Computed values

Ta3VRe4 (Im-3m) | DFT (r2SCAN) | computed band-gap energy: 0.00 eV
tetragonal ZnCoS2 (P-4m2) | hybrid DFT (HSE06) | computed band-gap energy: 2.98 eV
monoclinic BaSb2 (P21/m) | r2SCAN+rVV10 | computed band-gap energy: 0.00 eV
orthorhombic KNaAl2Bi2Sb6 (Pmn21) | r2SCAN+rVV10 | computed band-gap energy: 0.48 eV
orthorhombic CaB4 (Pnma) | r2SCANh | computed band-gap energy: 0.35 eV
tetragonal CaMnGe (P4/nmm) | hybrid DFT (HSE06) | computed band-gap energy: 0.45 eV
hexagonal SrCuSi (P63/mmc) | DFT (r2SCAN) | computed band-gap energy: 0.00 eV
trigonal PbSi2O6 (P-31m) | DD-r2SCANH with spin-orbit coupling | computed band-gap energy: 3.52 eV
Mg4Zr13O30 (P-1) | DD-RSH-CAM with spin-orbit coupling | computed band-gap energy: 6.59 eV
tetragonal CuGaSi2As4 (I-4) | DD-r2SCANH with spin-orbit coupling | computed band-gap energy: 0.96 eV
RaBr2 (Fm-3m) | G0W0 with spin-orbit coupling | computed band-gap energy: 6.72 eV
HfNbN3 (R-3) | HSE06+D3 | computed band-gap energy: 2.62 eV
BeZnSb4 (P41) | DFT (r2SCAN) | computed band-gap energy: 0.84 eV
monoclinic NaGe2Br5 (C2) | DD-RSH-CAM with spin-orbit coupling | computed band-gap energy: 3.39 eV
tetragonal DyBi2O4I (P4/mmm) | hybrid DFT (HSE06) (remark: 4f levels left out) | computed band-gap energy: 2.17 eV
pyrite-type PtP2 | hybrid DFT (HSE06) | computed band-gap energy: 1.69 eV
orthorhombic HgAsP (Pna21) | r2SCANh | computed band-gap energy: 1.46 eV
orthorhombic AlVS4 (I222) | hybrid DFT (HSE06) | computed band-gap energy: 1.71 eV
tetragonal LiInS2 (I41/amd) | hybrid DFT (HSE06) | computed band-gap energy: 1.86 eV; vs measured: LiInS2 (Pna21): band gap 3.57 eV (298 K)
rhombohedral HfB (R-3m) | DFT (r2SCAN) | computed band-gap energy: 0.00 eV; vs measured: HfB (phase not stated): band gap 0 eV (a metal, no gap)
orthorhombic Na3Ag2AuS3 (Cmcm) | r2SCANh | computed band-gap energy: 2.60 eV
tetragonal SrLaNiO4 (I4mm) | r2SCANh | computed band-gap energy: 0.00 eV
monoclinic CaNpO4 (C2/m) | r2SCAN+U | computed band-gap energy: 1.15 eV
LN-type ZnSnO3 | G0W0 with spin-orbit coupling | computed band-gap energy: 3.56 eV; vs measured: band gap 3.4 eV